otherwise H-covered Si(001)-2×1, strained by +3.0% in its plane, reaction Cl* + H* → HCl(g) (recombinative desorption) at neighbouring atoms of two dimers in one row (Si-Cl and Si-H), 2.51 nm² cell by HSE06-D3(BJ)//r2SCAN+rVV10 (remark: r2SCAN+rVV10 missed its lab check on barriers) → reaction barrier 2.95 eV, barrier for the back reaction of the adsorbed products 0.11 eV, overall barrier height, largest energy difference between any state and a later, higher one, counting desorption 3.10 eV
hydroxylated α-cristobalite SiO2(101) with 4.9 single silanols per nm², reaction La-O-H* + Hf(NMe2)4 → La-O-Hf(NMe2)3* + HNMe2 (next cycle's ligand exchange; following O-H* + LaCp3 → O-La(C5H5)2* + CpH and then O-La(C5H5)2* + H2O → O-La(C5H5)(OH)* + CpH and then O-La(C5H5)(OH)* + H2O → O-La(OH)2* + CpH; the grafted La is bonded to two O and two OH of the surface), lateral cell area of 1.63 nm² by HSE06-D3(BJ)//r2SCAN+rVV10 (remark: r2SCAN+rVV10 missed its lab check on barriers; a barrierless path may exist; a lower path may exist; other bonds change too) → forward reaction barrier from the adsorbed state 0.82 eV